Simulation summary

According to r2SCAN+rVV10//rev-vdW-DF2, the reaction CH3NH2* → CH3NH* + H* on Sc/Si-terminated ScSi(010) (axes c < a < b) (remark: not checked against measurements; the program warned about an electronic state) has a surface reaction energy ΔE, each adsorbate in its own cell of -0.61 eV.

According to r2SCAN+rVV10, the reaction Si-CH3 + NH3 → Si-NH2 + CH4 of one molecule with one Si-CH3 bond in organosilicate glass (SiCOH) with CH3/Si = 1 (Si$_{22}$C$_{22}$O$_{33}$H$_{66}$ model) (mean over 3 typical bonds) (remark: this method missed its lab check on reaction energies; the glass is a bond-switching model) has a reaction energy E$_{rxn}$ (w.r.t. the isolated molecule and bare glass, by-product outgassed, negative if downhill) of -0.70 eV.

At the r2SCAN+rVV10 level, the reaction MoCl5 → MoCl5* (in which the surface's Si-N bond parts) on amorphous Si3N4 with 4.3 NH2 and 4.3 NH per nm² (1.16 nm² cell) (remark: not checked against measurements; its edge-sharing tetrahedra may be unusually reactive; one patch of a glass that a learned potential made; the slab has a lower form) shows a ΔE$_r$ for forming the adsorbed products from the non-interacting reactants of -1.59 eV.

At the r2SCAN+rVV10//rev-vdW-DF2 level, SiH$_2$F$_2$* → SiH$_2$F* + F* on the Si-terminated Mo$_3$Si(110) surface (remark: not checked against measurements) shows a surface reaction energy ΔE, each adsorbate in its own cell of 0.68 eV.

According to RPBE//rev-vdW-DF2, MoOF(ads) → MoO(ads) + F(ads) on the Mo(110) surface (remark: this method puts whole depositions too far uphill) has a surface reaction energy ΔE, each adsorbate in its own cell of 0.72 eV.

At the rev-vdW-DF2//r2SCAN+rVV10 level, the reaction O-H* + HfCp2Cl2 → O-Hf(C5H5)Cl2* + CpH (HfCp2Cl2 = dichlorobis(cyclopentadienyl)hafnium) on Cu$_2$O(100) with bridging OH at an areal density of 5.6/nm², standing in for copper's native oxide (1.43 nm² cell) (remark: not checked against measurements) shows a ΔE$_r$ for forming the adsorbed products from the non-interacting reactants of -0.42 eV, a reaction energy including product desorption, relative to the separated reactants of -0.59 eV and a ΔE, separated reactants → separated products, annealed surface of -0.81 eV.

At the rev-vdW-DF2//r2SCAN+rVV10 level, the reaction [C3H8N]* + Hf(NMe2)4 → NMe2* + [C3H8N]Hf(NMe2)3* (Hf(NMe2)4 = tetrakis(dimethylamido)hafnium) at a full inhibitor layer of trimethylamine (bound by NMe3 → C3H8N* + ½ H2; 3.4 per nm²), less one molecule per cell, on bare W(110) (1.48 nm² cell) (remark: not checked against measurements) shows a ΔE$_r$ for forming the adsorbed products from the non-interacting reactants of 0.28 eV.

According to optB88-vdW//r2SCAN+rVV10, the reaction [C6H4N3]* + Ru(EtCp)2 → EtCp* + [C6H4N3]Ru(EtCp) (Ru(EtCp)2 = bis(ethylcyclopentadienyl)ruthenium) at a full inhibitor layer of benzotriazole (bound by benzotriazole + OH* → C6H4N3* + H2O; 2.1 per nm²), less one molecule per cell, on a-SiO$_2$ slab with 4.1 surface OH per nm² (1.45 nm² cell) (remark: not checked against measurements; one patch of a glass that a learned potential made; the reference layer relaxed to a lower form; the separated products may be too high; the slab has a lower form) has a reaction energy including product desorption, relative to the separated reactants of 2.55 eV.